DFT results

tetragonal BaRh2GeAs in I4mm; HSE06; elastic stiffness constant C33: 88.83 GPa; elastic stiffness constant C44: 36.95 GPa; Hill-averaged Poisson ratio: 0.255; polycrystalline longitudinal elastic wave velocity vl: 4.259 km s⁻¹; shear sound speed (polycrystalline): 2.444 km s⁻¹; θD from the mean sound velocity: 291.3 K
La3Mg2Ga in P-3m1; HSE06; elastic stiffness constant C33: 93.21 GPa; elastic stiffness constant C44: 23.00 GPa; Hill-averaged Poisson ratio: 0.231; polycrystalline longitudinal elastic wave velocity vl: 3.861 km s⁻¹; shear sound speed (polycrystalline): 2.284 km s⁻¹; θD from the mean sound velocity: 243.6 K
tetragonal Sc2TiGaC in P4/mmm; HSE06; elastic stiffness constant C33: 315.8 GPa; elastic stiffness constant C44: 100.7 GPa; Hill-averaged Poisson ratio: 0.173; polycrystalline longitudinal elastic wave velocity vl: 7.753 km s⁻¹; shear sound speed (polycrystalline): 4.874 km s⁻¹; θD from the mean sound velocity: 628.5 K
hexagonal V3InC2 in P6_3/mmc; PBEsol; elastic stiffness constant C33: 343.2 GPa; elastic stiffness constant C44: 131.4 GPa; Hill-averaged Poisson ratio: 0.222; polycrystalline longitudinal elastic wave velocity vl: 7.340 km s⁻¹; shear sound speed (polycrystalline): 4.386 km s⁻¹; θD from the mean sound velocity: 639.8 K
tetragonal Sc3Ag2Zn in P4/mmm; PBEsol; elastic stiffness constant C33: 116.3 GPa; elastic stiffness constant C44: 55.94 GPa; Hill-averaged Poisson ratio: 0.313; polycrystalline longitudinal elastic wave velocity vl: 4.778 km s⁻¹; shear sound speed (polycrystalline): 2.491 km s⁻¹; θD from the mean sound velocity: 311.6 K
trigonal CsGeO6I in P312; PBEsol; elastic stiffness constant C33: 62.19 GPa; elastic stiffness constant C44: 12.96 GPa; Hill-averaged Poisson ratio: 0.297; polycrystalline longitudinal elastic wave velocity vl: 4.443 km s⁻¹; shear sound speed (polycrystalline): 2.385 km s⁻¹; θD from the mean sound velocity: 309.8 K
tetragonal Hf5Ag in P4/mmm; HSE06; elastic stiffness constant C33: 159.5 GPa; elastic stiffness constant C44: 81.15 GPa; Hill-averaged Poisson ratio: 0.264; polycrystalline longitudinal elastic wave velocity vl: 3.849 km s⁻¹; shear sound speed (polycrystalline): 2.179 km s⁻¹; θD from the mean sound velocity: 257.9 K
tetragonal CsK4CuO2Se in P4/mmm; PBEsol; elastic stiffness constant C33: 62.36 GPa; elastic stiffness constant C44: 6.30 GPa; Hill-averaged Poisson ratio: 0.308; polycrystalline longitudinal elastic wave velocity vl: 3.674 km s⁻¹; shear sound speed (polycrystalline): 1.935 km s⁻¹; θD from the mean sound velocity: 211.1 K
tetragonal Rb3O4F in I4/mmm; PBEsol; elastic stiffness constant C33: 48.10 GPa; elastic stiffness constant C44: 5.15 GPa; Hill-averaged Poisson ratio: 0.311; polycrystalline longitudinal elastic wave velocity vl: 3.252 km s⁻¹; shear sound speed (polycrystalline): 1.702 km s⁻¹; θD from the mean sound velocity: 209.4 K
tetragonal ScPt5P in P4/mmm; PBEsol; elastic stiffness constant C33: 380.4 GPa; elastic stiffness constant C44: 68.69 GPa; Hill-averaged Poisson ratio: 0.336; polycrystalline longitudinal elastic wave velocity vl: 4.623 km s⁻¹; shear sound speed (polycrystalline): 2.298 km s⁻¹; θD from the mean sound velocity: 309.4 K
rhombohedral CdHfN2 in R-3m; GAM; elastic stiffness constant C33: 251.9 GPa; elastic stiffness constant C44: 19.27 GPa; Hill-averaged Poisson ratio: 0.340
tetragonal Na5PS in P4/mmm; PBEsol; elastic stiffness constant C33: 43.20 GPa; elastic stiffness constant C44: 25.69 GPa; Hill-averaged Poisson ratio: 0.223; polycrystalline longitudinal elastic wave velocity vl: 5.312 km s⁻¹; shear sound speed (polycrystalline): 3.172 km s⁻¹; θD from the mean sound velocity: 374.1 K
tetragonal SrLiBi in I4_1md; PBEsol; elastic stiffness constant C33: 68.56 GPa; elastic stiffness constant C44: 14.45 GPa; Hill-averaged Poisson ratio: 0.246; polycrystalline longitudinal elastic wave velocity vl: 3.110 km s⁻¹; shear sound speed (polycrystalline): 1.804 km s⁻¹; θD from the mean sound velocity: 192.8 K
hexagonal HfNbCSb in P6_3mc; PBEsol; elastic stiffness constant C33: 290.0 GPa; elastic stiffness constant C44: 132.8 GPa; Hill-averaged Poisson ratio: 0.273; polycrystalline longitudinal elastic wave velocity vl: 5.304 km s⁻¹; shear sound speed (polycrystalline): 2.964 km s⁻¹; θD from the mean sound velocity: 388.1 K
rhombohedral NaB2NbO6 in R-3; N12; elastic stiffness constant C33: 67.54 GPa; elastic stiffness constant C44: 13.21 GPa; Hill-averaged Poisson ratio: 0.228
Ga3BN2P2 in P-4m2; PBEsol; elastic stiffness constant C33: 227.9 GPa; elastic stiffness constant C44: 118.7 GPa; Hill-averaged Poisson ratio: 0.241; empirically predicted hardness HV: 13.87 GPa; polycrystalline longitudinal elastic wave velocity vl: 7.468 km s⁻¹; shear sound speed (polycrystalline): 4.364 km s⁻¹
tetragonal Zr3NbV4Ge4 in I4mm; PBEsol; elastic stiffness constant C33: 332.8 GPa; elastic stiffness constant C44: 95.94 GPa; Hill-averaged Poisson ratio: 0.307; polycrystalline longitudinal elastic wave velocity vl: 6.027 km s⁻¹; shear sound speed (polycrystalline): 3.178 km s⁻¹; θD from the mean sound velocity: 419.4 K
trigonal SnB2O3Cl2 in P31m; rVV10; elastic stiffness constant C33: 115.6 GPa; elastic stiffness constant C44: 29.54 GPa; Hill-averaged Poisson ratio: 0.294
K2PbSnSb2 in P3m1; LDA; elastic stiffness constant C33: 31.64 GPa; elastic stiffness constant C44: 15.90 GPa; Hill-averaged Poisson ratio: 0.250; polycrystalline longitudinal elastic wave velocity vl: 2.936 km s⁻¹; shear sound speed (polycrystalline): 1.695 km s⁻¹; θD from the mean sound velocity: 172.1 K
TiMoInC in P63mc; PBEsol; elastic stiffness constant C33: 290.0 GPa; elastic stiffness constant C44: 109.6 GPa; Hill-averaged Poisson ratio: 0.233; polycrystalline longitudinal elastic wave velocity vl: 6.316 km s⁻¹; shear sound speed (polycrystalline): 3.728 km s⁻¹; θD from the mean sound velocity: 506.3 K
rhombohedral Ge2Bi2S2Te3 in R3m; rVV10; elastic stiffness constant C33: 37.81 GPa; elastic stiffness constant C44: 16.72 GPa; Hill-averaged Poisson ratio: 0.306
Y3Sc2AlN6 in P4/mmm; HSE12; elastic stiffness constant C33: 375.7 GPa; elastic stiffness constant C44: 158.5 GPa; Hill-averaged Poisson ratio: 0.197; polycrystalline longitudinal elastic wave velocity vl: 8.707 km s⁻¹; shear sound speed (polycrystalline): 5.349 km s⁻¹; θD from the mean sound velocity: 754.4 K
Mg3CuAl3Si2 in P-62m; PBEsol; elastic stiffness constant C33: 140.1 GPa; elastic stiffness constant C44: 43.02 GPa; Hill-averaged Poisson ratio: 0.257; polycrystalline longitudinal elastic wave velocity vl: 6.859 km s⁻¹; shear sound speed (polycrystalline): 3.924 km s⁻¹; θD from the mean sound velocity: 507.0 K
tetragonal NbPtSi2 in P4/nmm; PBEsol; elastic stiffness constant C33: 274.8 GPa; elastic stiffness constant C44: 103.9 GPa; Hill-averaged Poisson ratio: 0.261; polycrystalline longitudinal elastic wave velocity vl: 5.864 km s⁻¹; shear sound speed (polycrystalline): 3.333 km s⁻¹; θD from the mean sound velocity: 447.0 K
hexagonal HfPdNiAl in P6_3mc; PBEsol; elastic stiffness constant C33: 266.3 GPa; elastic stiffness constant C44: 56.50 GPa; Hill-averaged Poisson ratio: 0.334; polycrystalline longitudinal elastic wave velocity vl: 5.006 km s⁻¹; shear sound speed (polycrystalline): 2.500 km s⁻¹; θD from the mean sound velocity: 336.1 K
tetragonal Al4NP2As in P-4m2; HSE06; elastic stiffness constant C33: 130.2 GPa; elastic stiffness constant C44: 67.62 GPa; Hill-averaged Poisson ratio: 0.270; empirically predicted hardness HV: 8.404 GPa; polycrystalline longitudinal elastic wave velocity vl: 7.660 km s⁻¹; shear sound speed (polycrystalline): 4.299 km s⁻¹
CaRhGe3 in I4mm; PBEsol; elastic stiffness constant C33: 149.3 GPa; elastic stiffness constant C44: 30.50 GPa; polarization-averaged intraband plasma energy: 4.319 eV; in-plane Drude plasma frequency: 4.035 eV; intraband plasma energy for polarisation parallel to the c axis: 4.838 eV; ρ0λ averaged over transport directions: 17.50 10⁻¹⁶ Ω m²
tetragonal Sr4Cd4SiGe3 in I4mm; PBEsol; elastic stiffness constant C33: 79.67 GPa; elastic stiffness constant C44: 29.28 GPa; Hill-averaged Poisson ratio: 0.239; polycrystalline longitudinal elastic wave velocity vl: 3.891 km s⁻¹; shear sound speed (polycrystalline): 2.277 km s⁻¹; θD from the mean sound velocity: 256.1 K
CuAl2-type Ta2Ni; PBEsol; elastic stiffness constant C33: 398.1 GPa; elastic stiffness constant C44: 91.86 GPa; Hill-averaged Poisson ratio: 0.334; polycrystalline longitudinal elastic wave velocity vl: 4.786 km s⁻¹; shear sound speed (polycrystalline): 2.391 km s⁻¹; θD from the mean sound velocity: 322.3 K
rhombohedral NaIBr6 in R-3; PBEsol+SOC; elastic stiffness constant C33: 22.16 GPa; elastic stiffness constant C44: 4.58 GPa; Hill-averaged Poisson ratio: 0.320; polycrystalline longitudinal elastic wave velocity vl: 2.175 km s⁻¹; shear sound speed (polycrystalline): 1.120 km s⁻¹; θD from the mean sound velocity: 117.7 K
Ag2HfCl6 in R-3; PBEsol; elastic stiffness constant C33: 33.19 GPa; elastic stiffness constant C44: 6.86 GPa; Hill-averaged Poisson ratio: 0.316; polycrystalline longitudinal elastic wave velocity vl: 2.244 km s⁻¹; shear sound speed (polycrystalline): 1.165 km s⁻¹; θD from the mean sound velocity: 134.0 K
tetragonal Nb3Cu2 in I4/mmm; PBEsol; elastic stiffness constant C33: 299.2 GPa; elastic stiffness constant C44: 59.02 GPa; polarization-averaged intraband plasma energy: 5.091 eV; in-plane Drude plasma frequency: 5.346 eV; ρ0λ averaged over transport directions: 9.906 10⁻¹⁶ Ω m²; (ρλ)_ab: 8.652 10⁻¹⁶ Ω m²